Simulation summary

compound & symmetry & method & result & observed \\
\hline
HfTaCo₃Ga & Cmc2₁, no. 36 & r²SCAN & root-mean-square band velocity at EF 1.15 10⁵ m/s; a-axis plasma frequency 1.20 eV; intraband plasma frequency for b-axis polarisation 1.21 eV; plasma energy along the c direction 1.89 eV & - \\
Zr₁₂SnTa₂W₂O₃₆ & C2, no. 5 & r²SCAN & D_calc 6.31 g/cc; signed distance to the hull of all other phases (positive above) 35 meV/atom; cohesive energy 7.20 eV atom⁻¹ & - \\
Mg₂As₂O₇ & P3̄, no. 147 & r²SCAN & shear modulus μ 54 GPa; Young's modulus 140 GPa & - \\
YPtAl & Pnma, no. 62 & r²SCAN & mean atomic volume 19.6 Å³/atom & - \\
CuSc₂SbTe₂ & P2/m, no. 10 & r2SCAN+rVV10 & bulk elastic modulus 58 GPa & - \\
(110) CoRuAl₂ surface & Fm3̄m, no. 225 & RPBE & Ead of H using RPBE -0.58 eV & - \\
Pr₄N₂F & R3̄m, no. 166 & GGA-PBEsol & mean atomic volume 20.3 Å³/atom & - \\
(110) Er₄WN₄ surface & P4/nmm, no. 129 & r²SCAN & specific surface energy 1.42 J/m² & - \\
Gd2S3-type Y₂O₃ & - & HSE & computed direct band gap 4.28 eV & Y2O3 (Ia-3): band gap 5.6 eV (approximate value) \\
HgCd3Te4 & I-42m & G0W0 with spin-orbit coupling & computed Eg 1.02 eV & Cd0.75Hg0.25Te (alloy, F-43m): optical gap 1.03 eV (film, electrodeposited, annealed at 300 C, optical absorption) \\
TiMoAl₂Si₂ & Amm2, no. 38 & r²SCAN & shear modulus μ 113 GPa; Young's modulus 270 GPa & - \\
AgInF₆ & R3̄, no. 148 & r2SCAN+rVV10 & bulk elastic modulus 43 GPa & - \\